## Nb-Ni compound NbNi2 (No. 71)
DFT (r2SCAN) results
longest Ni bond length in the first coordination shell: 2.804 Å

## Pt2Mo-type Ni2V, +2% uniaxial strain along [001]
DFT (r2SCAN) results
longest Ni bond length in the first coordination shell: 2.571 Å
mean transverse normal strain: -0.571 %

## samarium nickel phosphide (SmNi2P2) (No. 69), +2% biaxial strain in the (001) plane
DFT-PBEsol results
longest Ni bond length in the first coordination shell: 2.276 Å
out-of-plane strain ε⊥ for the (001) orientation: -1.653 %

## Co-Ni-Ag-Ir compound CoNiAgIr (No. 25), -1% uniaxial strain along [010]
DFT (r2SCAN) results
longest Ni bond length in the first coordination shell: 3.056 Å
mean transverse normal strain: 0.316 %

## Ti-Ta-Ni-Al compound TiTaNi2Al4 (No. 25), -3% uniaxial strain along [001]
DFT (r2SCAN) results
remark: doubtful
longest Ni bond length in the first coordination shell: 2.965 Å

## scandium nickel germanide (Sc2Ni2Ge) (No. 71), +2% biaxial strain in the (010) plane
DFT (r2SCAN) results
longest Ni bond length in the first coordination shell: 2.833 Å
out-of-plane strain ε⊥ for the (010) orientation: -1.346 %

## zirconium nickel oxide (Zr3NiO) (No. 63)
DFT (r2SCAN) results
longest Ni bond length in the first coordination shell: 2.663 Å

## ordered Ta0.5Nb1.5Ni (No. 38), -0.8% biaxial strain in the (100) plane
DFT (r2SCAN) results
longest Ni bond length in the first coordination shell: 2.821 Å
out-of-plane strain ε⊥ for the (100) orientation: 1.209 %

## orthorhombic GeNi (No. 62), -3% biaxial strain in the (001) plane
DFT (r2SCAN) results
longest Ni bond length in the first coordination shell: 2.921 Å
out-of-plane strain ε⊥ for the (001) orientation: 3.741 %

## Ni-Au-Cu-Sn compound NiAu2CuSn2 (No. 71), +2.25% uniaxial strain along [001]
DFT (r2SCAN) results
longest Ni bond length in the first coordination shell: 2.860 Å
mean transverse normal strain: -0.846 %

## Sc-Ni-Cu compound Sc3NiCu2 (No. 65), at 8 GPa
DFT (r2SCAN) results
longest Ni bond length in the first coordination shell: 2.717 Å
ΔV/V: -6.596 %

## Y-Ni-Ga compound Y2Ni2Ga (No. 71)
DFT (r2SCAN) results
longest Ni bond length in the first coordination shell: 2.943 Å

## Ni-Sn compound Ni3Sn4 (No. 12), at 20 GPa
DFT (r2SCAN) results
longest Ni bond length in the first coordination shell: 2.624 Å
ΔV/V: -12.14 %

## MnP-type NiSi (Pnma)
DFT (r2SCAN) results
longest Ni bond length in the first coordination shell: 2.695 Å

## Ni5Al3 (Cmmm), +2% biaxial strain in the (010) plane
DFT (r2SCAN) results
longest Ni bond length in the first coordination shell: 2.972 Å
out-of-plane strain ε⊥ for the (010) orientation: -2.213 %

## Nb4Ni (Fmmm)
DFT (r2SCAN) results
longest Ni bond length in the first coordination shell: 2.899 Å